Computed values

Crystal, Case, Theory, Remark, ¹⁹⁹Hg isotropic hyperfine coupling constant A_iso [MHz], Anisotropic ¹⁹⁹Hg hyperfine constant b (A∥ = a + 2b) [MHz]
4H-silicon carbide, "point defect Hg_Si, 4H polytype, charge -1, spin 1/2, on the hexagonal site of Si, about C1 symmetry, nucleus: Hg with 4 C at 2.15 to 2.22 Å, part of the defect, 2.22 Å from the atom with the most spin", PBEsol on HSE06 geometries, the isotropic part lacks core polarization, -308, 157